Simulation summary

At the r2SCAN meta-GGA level, Ir6TiSc17O36 [P1] (remark: the magnetic order is undecided) shows a maximum on-site magnetic moment of 0.63 Bohr magnetons, a saturation magnetisation μ_0M_s of 0.02 T and an energy of the lowest non-ferromagnetic order relative to the ferromagnetic state of 0.0 meV per magnetic atom.

According to r²SCAN+rVV10, InEu3 [P6_3/mmc] has a maximum on-site magnetic moment of 7.06 Bohr magnetons, a saturation magnetisation μ_0M_s of 1.99 T, an absolute value of the spin polarization at EF of 58 % and an energy of the lowest non-ferromagnetic order relative to the ferromagnetic state of 4 meV per magnetic atom.